formula  space group  case  method  remark  result
reaction Ti(N(CH3)2)2Cl2* + SiH3* → Ti(N(CH3)2)2Cl* + SiH3Cl* on Si-terminated C54-TiSi2(111)  -  -  harmonic transition-state theory on rev-vdW-DF2  this method missed its lab check on barriers  log10 of the forward reaction rate per site in s⁻¹ at unit coverages and 200 °C 0.7; log10 of the forward reaction rate per site in s⁻¹ at unit coverages and 300 °C 2.7; log10 of the forward reaction rate per site in s⁻¹ at unit coverages and 400 °C 4.2
amorphous indium-zinc oxide (1:3 In:Zn)  -  O atom (bonded to 2 In and 1 Zn; 3.93 Å from the defect) at an O vacancy (charge 0; the missing O was bonded to 1 In and 3 Zn; nearest metals Zn at 1.6 Å, Zn at 1.8 Å, In at 1.9 Å, Zn at 3.1 Å and Zn at 3.2 Å)  r2SCAN meta-GGA  not checked against measurements; a learned potential made the glass; it may ionize in a larger cell; with the core hole its sign may differ  O 1s XPS binding energy shift (initial-state approximation) referenced to the mean of all O sites in the defect-free film -0.54 eV; O 1s BE shift (initial state only, same atom, defective minus pristine) -0.23 eV
a-Si3N4 with 4.3 NH2/nm² and 4.3 NH/nm²  -  reaction C5HF6O2* + H2 → Hhfac + H* at a full inhibitor layer of hexafluoroacetylacetone (enol) (bound by Hhfac + NH2* → C5HO2F6* + NH3; 1.7 per nm²), surface cell area 1.16 nm², p = 10 Pa  transition-state theory on HSE06-D3(BJ)//r2SCAN+rVV10  r2SCAN+rVV10 missed its lab check on layers' densities and losses; its edge-sharing tetrahedra may be unusually reactive; one patch of a glass that a learned potential made; the slab has a lower form  Arrhenius activation energy of the reaction from the adsorbed state at 250 °C 2.06 eV; lg(k/s⁻¹) for the reaction starting from the adsorbed state, 250 °C -11.0; log k_b (base 10, backward reaction, s⁻¹) at 250 °C -2.0; Arrhenius activation energy for desorption of the gaseous product at 250 °C 0.51 eV; log10 k_des (k_des in s⁻¹) for the gaseous product at 250 °C 12.6; log10 of the reaction probability at 250 °C -23.2
indium phosphide  -  lithium on the indium site, N_defect = 1e20 cm^-3, charge state -2, free-carrier scattering omitted  HSE06 (partly with r2SCAN force constants) + T-matrix and Boltzmann transport  the same calculation in r2SCAN missed its lab check on dopants that give free carriers; the defect's scattering is probably a little low; the change in the bonds probably reaches beyond the atoms calculated  mean defect scattering rate of 0.5 THz phonons 0.094 ns⁻¹; mean defect scattering rate of 1 THz phonons 1.8 ns⁻¹; mean defect scattering rate of 1.5 THz phonons 15 ns⁻¹; mean defect scattering rate of 2 THz phonons 44 ns⁻¹; mean defect scattering rate of 3 THz phonons 100 ns⁻¹
180° DW on (31-40) in wurtzite-type AlP  -  stepped IDB* (a kink each 3½ cells), propagating through movement of those kinks, under -3% c-plane biaxial strain  HSE06 on r2SCAN+rVV10 geometries  not checked against measurements  wall energy 272.7 mJ/m²; domain-wall migration barrier per unit area 143.8 mJ/m²
amorphous In-Ga oxide (In:Ga = 1:1)  -  O atom (bonded to 2 In and 2 Ga; 3.09 Å from the defect) at an O vacancy (charge 0; the missing O was bonded to 1 In and 2 Ga; nearest metals Ga at 1.6 Å, In at 2.2 Å, Ga at 3.1 Å, Ga at 3.7 Å and In at 3.8 Å)  HSE06 on r2SCAN geometries  such values missed their lab check; a learned potential made the glass  NQCC C_Q for ¹⁷O 2.69 MHz
reaction Ru(PhEt)(chd)* → Ru(chd)* + PhEt* on Ru(0001) precovered with 0.6 PhEt per nm²  -  1.59 nm² cell, PhEt: ethylbenzene, chd: 1,3-cyclohexadiene  optB88-vdW//rev-vdW-DF2  the same calculation in rev-vdW-DF2 missed its lab check on clean surfaces' barriers; DFT didn't follow the whole path  activation energy (E_a) relative to the adsorbed reactant state 0.97 eV
monoclinic hafnium oxide  -  iron on the hafnium site, charge -1, spin 5/2, about C1 symmetry, nucleus: O with 2 Hf at 2.02 to 2.03 Å and 1 Fe at 2.06 Å, 2.06 Å from the atom with the most spin  PBEsol on HSE06 geometries  -  a_iso(¹⁷O) -10.7 MHz; anisotropic part b of the ¹⁷O hyperfine interaction (A∥ = a_iso + 2b) -3.63 MHz; ¹⁷O quadrupole coupling constant -1.19 MHz; spin density integrated over the atom's Voronoi cell 0.145 electrons
O2* → 2 O* on Co/Si-terminated CoSi(100)  -  -  rev-vdW-DF2  it probably has a faster way to split  breaking O–O bond length in the transition state 1.75 Å; magnitude of the TS imaginary frequency with the slab atoms held fixed 353 cm-1; net QTAIM charge on the adsorbate in the transition state -1.42 e; ZPE correction to the forward barrier -0.03 eV
ScNi2Si2  I4/mmm  -  r2SCAN meta-GGA  not checked against measurements  resistivity–mean free path product for transport along a, constant-λ approximation 11.4 ×10⁻¹⁶ Ω m²; product of bulk resistivity and electron mean free path for current along c, with constant mean free path 6.54 ×10⁻¹⁶ Ω m²; product of bulk resistivity and electron mean free path, averaged over current directions, with constant mean free path 9.14 ×10⁻¹⁶ Ω m²
aluminum nitride  -  phosphorus on the aluminum site, neutral, defect concentration 1 × 10²⁰ cm⁻³  PBEsol (partly with r2SCAN force constants) + T-matrix and Boltzmann transport  the same calculation in r2SCAN missed its lab check  lattice thermal conductivity perpendicular to the c axis at 300 K 129 W/mK; lattice thermal conductivity along the c axis at 300 K 113 W/mK
am-InGaZnO4  -  O atom (bonded to 2 In, 1 Ga and 1 Zn; 3.86 Å from the defect) at an O vacancy holding two H (charge +2; as one H on metal and a hydroxyl; the missing O was bonded to 1 In, 1 Ga and 1 Zn; nearest metals Ga at 1.8 Å, In at 2.4 Å, Zn at 2.5 Å, Zn at 3.0 Å and Ga at 3.6 Å)  r2SCAN meta-GGA  such values missed their lab check; a learned potential made the glass  NQCC C_Q for ¹⁷O 2.48 MHz; EFG asymmetry parameter η 0.66
hydroxylated MgO(111) (13.1 bridging OH/nm²)  -  surface O atom (bonded to 2 H and 3 Mg; donating an H bond to Cl, donating 2 H bonds to O; 0.2 Å above the adsorbate-free surface's top heavy atom) beside reacted HCl (split into Cl (with no bond to the surface) and H (on O)), adsorbed at a surface density of 1.09 × 10¹⁴ per cm²  HSE06 ΔSCF on r2SCAN+rVV10 geometries  its lab check passed, but had no case like this; other products may be lower  oxygen 1s ionisation energy referred to the adsorbate-free surface's vacuum level after calibration against a single measured line 535.96 eV; oxygen 1s core-electron binding energy shift (ΔCEBE) from the same level in the substrate 3.88 eV
isolated neutral Mo–Cd atom pair  -  lowest-lying state found, unrestricted orbitals  scalar-relativistic r2SCAN  -  net number of unpaired spins at a separation of 1.4 Å 4; net number of unpaired spins at a separation of 1.5 Å 4; net number of unpaired spins at a separation of 1.6 Å 4; net number of unpaired spins at a separation of 1.8 Å 6; net number of unpaired spins at a separation of 2 Å 6; net number of unpaired spins at a separation of 2.2 Å 6
iridium  Fm-3m  interstitial phosphorus atom, ground-state configuration, P adjacent to 6 Ir  r2SCAN meta-GGA  -  Bader charge on P 0.82 e; V_Bader(P) 7.7 Å³
Be-substituted rocksalt MgO (1 Be_Mg per 16-f.u. cell)  -  (001) film clamped to the lattice of NbN, space group Cm, pseudocubic axes a ≤ b  GGA-PBEsol  the same calculation in r2SCAN+rVV10 missed its lab check; r2SCAN+rVV10 missed a lab check of how strain shifts anatase's soft mode  a-axis soft-mode frequency 275 cm-1; b-axis soft-mode frequency 275 cm-1; frequency of the soft mode polarized along c 474 cm-1; proportion of the ionic dielectric response along a arising from the soft phonon 0.10; soft-mode fraction of the ionic dielectric constant along b 0.10; soft-mode fraction of the ionic dielectric tensor component ε_ion,cc 0.15